DFT results

compound, symmetry, system, theory, theoretical smallest direct gap [eV]
AlGeTaO6, #102, -, DD-r2SCANH, 4.492
MgCdCl2, R-3m, -, optB86b-vdW, 0.943
COTe, R3m, +1% uniaxial strain along [11-20], SCAN0, 5.017
Mg2AsN3, #64, on the lattice of Mg2PN3, r2SCAN, 3.418